DFT results

According to GGA-PBEsol, Au2Cu3 (space group Fdd2) has a density of states within about 0.2 eV of the Fermi level of 0.331 states/eV per atom and an energy relative to the R-3m structure of -46.69 meV/atom. According to r²SCAN, TiPt8 (space group I4/mmm) has a density of states within about 0.2 eV of the Fermi level of 0.892 states/eV per atom. According to WC, SrPtPb (space group P-6m2) has a density of states within about 0.2 eV of the Fermi level of 0.542 states/eV per atom and a mean Fermi velocity of 6.239 10⁵ m/s. At the r²SCAN level, MoRuIrO6 (space group P3m1) (-3.6% biaxial strain in the (0001) plane, other dimensions held) shows a density of states within about 0.2 eV of the Fermi level of 0.326 states/eV per atom, a spin polarisation near the Fermi level of -1.79 %, a largest spin moment on one atom of 1.703 μB, an energy relative to the unstrained cell of 62.62 meV/atom and a mean in-plane stress, positive in tension of -30.06 GPa. At the r²SCAN level, Nb2Mo5 (space group I4/mmm) shows a density of states within about 0.2 eV of the Fermi level of 0.508 states/eV per atom. According to GFN1-xTB (tight binding), 1T-NbS2 (space group P-3m1) (at 2 GPa) has a density of states within about 0.2 eV of the Fermi level of 1.069 states/eV per atom and a mean Fermi velocity of 2.199 10⁵ m/s. At the GGA-PBEsol level, Mn3Co5Pd2 (space group P3m1) shows a density of states within about 0.2 eV of the Fermi level of 1.296 states/eV per atom, a spin polarisation near the Fermi level of -4.33 % and a largest spin moment on one atom of 1.807 μB. At the DFT-LDA level, PbGeP2 (space group I-42d) shows a density of states within about 0.2 eV of the Fermi level of 0.056 states/eV per atom. According to OFR2, Ga4N2PSb (space group R3m) (with the lattice vectors of Al4N2PSb) has a density of states within about 0.2 eV of the Fermi level of 0.178 states/eV per atom. According to GGA-PBEsol, Ba2Au2Sn (space group C2/c) has a density of states within about 0.2 eV of the Fermi level of 0.337 states/eV per atom, a shear modulus (Hill average) of 18.64 GPa, a Young's modulus (Hill average) of 49.42 GPa, a Poisson's ratio (Hill average) of 0.326, a longitudinal speed of sound in a polycrystal of 2.819 km/s and a transverse speed of sound in a polycrystal of 1.434 km/s. According to GGA-PBEsol, TaZrCoSi2 (space group C2/m) (on the lattice of HfZrCoSi2) has a density of states within about 0.2 eV of the Fermi level of 0.524 states/eV per atom. According to HSEsol, alpha-Ti (remark: doubtful: the average over energy may be far from the value at the Fermi level itself, and can even change the other way) has a density of states within about 0.2 eV of the Fermi level of 0.534 states/eV per atom. According to r²SCAN, In4GaP4Bi (space group R3m) (-2% biaxial strain parallel to (0001)) has a density of states within about 0.2 eV of the Fermi level of 0.145 states/eV per atom, an energy relative to the unstrained cell of 7.934 meV/atom and a mean in-plane stress, positive in tension of -2.292 GPa. According to DFT-LDA, U2Cu2In (space group P4/mbm) (remark: not the ground state) has a density of states within about 0.2 eV of the Fermi level of 2.255 states/eV per atom, a spin polarisation near the Fermi level of 62.06 % and a largest spin moment on one atom of 2.047 μB. According to HSE, Sc2BiS (space group R-3m) has a density of states within about 0.2 eV of the Fermi level of 0.403 states/eV per atom, a mean Fermi velocity of 5.611 10⁵ m/s, a shear modulus (Hill average) of 48.71 GPa, a Young's modulus (Hill average) of 122.0 GPa, an elastic constant C11 of 135.0 GPa and an elastic constant C12 of 40.28 GPa. According to GGA-PBEsol, Sr2AuCd3 (space group Imm2) has a density of states within about 0.2 eV of the Fermi level of 0.683 states/eV per atom. At the GGA-PBEsol level, TiCrNb2C4 (space group C2/m) shows a density of states within about 0.2 eV of the Fermi level of 0.410 states/eV per atom, a spin polarisation near the Fermi level of 15.53 % and a largest spin moment on one atom of 1.573 μB. According to r²SCAN, FeCoAl (space group I4mm) has a density of states within about 0.2 eV of the Fermi level of 0.486 states/eV per atom, a mean Fermi velocity of 4.625 10⁵ m/s, a spin polarisation near the Fermi level of -38.12 % and a largest spin moment on one atom of 2.759 μB. At the DFT-LDA level, CoMoIrRh (space group Pmmm) shows a density of states within about 0.2 eV of the Fermi level of 0.982 states/eV per atom and a mean Fermi velocity of 3.250 10⁵ m/s. At the rSCAN level, TaRuCo2 (space group P4/mmm) (-1.2% uniaxial deformation along [100]) shows a density of states within about 0.2 eV of the Fermi level of 0.942 states/eV per atom and a mean Fermi velocity of 3.432 10⁵ m/s. At the TPSS level, BaRuN3 (space group Pmc2_1) shows a density of states within about 0.2 eV of the Fermi level of 0.243 states/eV per atom. At the r2SCAN+D3(BJ) level, PtSn4 (space group Ccce) shows a density of states within about 0.2 eV of the Fermi level of 0.277 states/eV per atom. At the GGA-PBEsol level, Co3Cu (space group P6_3/mmc) shows a density of states within about 0.2 eV of the Fermi level of 0.986 states/eV per atom, a spin polarisation near the Fermi level of -68.08 %, a largest spin moment on one atom of 1.659 μB, a magnetocrystalline anisotropy (positive for an easy axis) of 0.113 meV/atom, a magnetocrystalline anisotropy per volume (positive for an easy axis) of 1.708 MJ/m³ and an orbital moment of the most magnetic element of 0.084 μB. At the GGA-PBEsol level, Pd3Au3In2 (space group Pmmm) (-0.5% uniaxial deformation along [001]) (remark: doubtful: the k-mesh, or the interpolation on it, may be too coarse) shows a density of states within about 0.2 eV of the Fermi level of 0.374 states/eV per atom.